Computed values

Ga4TeSeS2 (Cm) was studied in r²SCAN, where its E − E(Fmm2 ordering) equals -3.535 meV per atom.
In2Al2As3P (P1) was studied in r²SCAN, where its E − E(Fmm2 ordering) equals 0.693 meV per atom.